rev-vdW-DF2 predicts that AlMeCl2 adsorbed on bare C54-TiSi2(001) (molecularly adsorbed at 0.64 per nm²) (remark: the thin slab distorts; the surface is metastable, as it has a lower form; at best metastable, as a reacted form is lower in r2SCAN+rVV10) has a shortest bond from adsorbate Cl to surface Ti of 2.53 Å. r²SCAN+rVV10 predicts that TiCl4 adsorbed on bare anatase TiO2(001) (coverage 0.78 per nm², intact) (remark: partly dissociated, with a bond stretched by over 18%; the real surface's reconstruction is left out; at best metastable, as a reacted form is lower in r2SCAN+rVV10; a bond of the surface opens) has a shortest bond from adsorbate Cl to surface Ti of 2.29 Å, a shortest bond from adsorbate Ti to surface O of 1.82 Å and a largest change in Ti-Cl bond length on adsorption of 0.501 Å. rev-vdW-DF2 predicts that adsorbed CH₃Cl on the silicon-terminated (210) surface of TiSi (indexed with b < c < a) has a shortest bond from adsorbate Cl to surface Ti of 2.56 Å, a longest C-H bond length within the adsorbate of 1.10 Å and a C-Cl bond length within the adsorbate of 1.82 Å. r²SCAN+rVV10 predicts that SiCl4 adsorbed on bare TiN(111), ending in Ti (coverage 1.08 per nm², intact) (remark: the slab's magnetism is unchecked; the slab's magnetism is probably much exaggerated; at best metastable, as a reacted form is lower in r2SCAN+rVV10) has a shortest bond from adsorbate Cl to surface Ti of 2.61 Å and a largest change in Si-Cl bond length on adsorption of 0.049 Å.